tantalum trialuminide (space group I4/mmm, tetragonal), D022 lattice held at a constant hydrostatic tension of 2 GPa and strained in tension along [100], other stresses relaxed, stress and strain counted from the hydrostatically loaded state; r2SCAN (remark: past the first instability in r2SCAN); smallest tantalum–aluminum separation at maximum stress between atoms that were neighbours at zero strain: 2.79 Å; length of the longest original Ta–Al bond at the stress maximum: 3.09 Å; shortest Al–Al bond length at peak stress among bonds present in the unstrained crystal: 2.82 Å; length of the longest original Al–Al bond at the stress maximum: 3.07 Å